DFT results

Within GGA-PBEsol, the band of the skeletal bend at O bonded to C and Hf (mixed with the skeletal bend at Hf bonded to two Cl and four O; one mode per cell) at the reacting site after the step O-HfCl3* + HCOOH → O-HfCl2(O2CH)* + HCl (earlier: HfCl4 binds at O-H and loses Cl as HCl) on α-cristobalite SiO2(101) with 4.9 single silanols per nm² (1.6 nm² cell) (remark: not checked against measurements; another conformer than in r2SCAN+rVV10; the product may have lower forms; rough, from few k-points) is found to have a sum of the two in-plane components of the infrared intensity per cell of 310 km/mol. Within GGA-PBEsol, the band of the Si-N stretch of NH2 bonded to Hf and Si (4 modes per cell) at the reacting site before the step N-H* + N-HfCl3* → (N)2HfCl2* + HCl (earlier: HfCl4 binds at N-H and loses Cl as HCl) on β-Si3N4(0001) with 6.0 NH2 and 6.0 NH per nm² (1.5 nm² cell) (remark: not checked against measurements) is found to have a per-cell infrared absorption intensity for light polarized normal to the surface of 130 km/mol. The band of the bend of CH bonded to two C (the 9th highest in wavenumber of 9 such; one mode per cell) at the reacting site after the step O-H* + SiPh(OMe)3 → O-SiPh(OMe)2* + MeOH on hydroxyl-terminated α-Al₂O₃(0001) (15.3 μ-OH/nm²) (1.4 nm² cell) was studied in GGA-PBEsol (remark: not checked against measurements; the product may have lower forms; rough, from few k-points), where its sum of the two in-plane components of the infrared intensity per cell equals 29 km/mol. Within rev-vdW-DF2, the band of the C-Si stretch of SiH2 bonded to C and Cl (mixed with the Si-C stretch of C bonded to four Si; one mode per cell) at the reacting site after the step SiH2Cl2(g) → SiH2Cl* + Cl* (at the two atoms of one dimer (bare Si and bare C)) on Si(001)-(2×1) slab with the remaining surface sites passivated by hydrogen (2.4 nm² cell) (remark: not checked against measurements; the product may have lower forms) is found to have a per-cell infrared absorption intensity for light polarized normal to the surface of 45 km/mol.